crystal & space group & system & theory & remark & result \\
\hline
Sn at the (20-21)[1-210] symmetric tilt grain boundary of hcp Ru & - & most stable site, one solute atom per 0.72 nm² & r²SCAN & - & minimum Sn-Ru distance from the solute 2.74 angstrom; Bader charge of solute Sn 0.60 e; V_Voronoi of the Sn solute 15.7 Å3 \\
tungsten nitride WN & #221 & Mg diffusing interstitially & RPBE on r2SCAN geometries & not checked against measurements; a structure wasn't relaxed in its final electronic state & migration energy for three-dimensional diffusion 7.20 eV; transition-state solution energy of Mg, highest saddle, vs. elemental bulk Mg 6.40 eV \\